Simulation summary

Si(100)-(2×1), with one H on each dimer atom, then modified (H replaced by I: 5.1 per nm²), recoil ejection of I from the surface, kick along the outward normal to the I atom, which has 1 I-Si bond to the surface and is outermost, 1.18 nm² cell at 0 K, one trajectory after a recoil of 4.136 eV; r²SCAN molecular dynamics; maximum attractive force on the departing I atom: 2.00 eV/Å; displacement of I along the outward surface normal at the maximum restoring force: 0.79 Å; off-normal flight angle at the point of I escape: 17 degrees; E_kin,∥(I) on clearing the surface: 0.04 eV; substrate kinetic energy as the iodine atom escapes from the surface: 0.67 eV; max. displacement in the slab as the I gets clear: 0.33 Å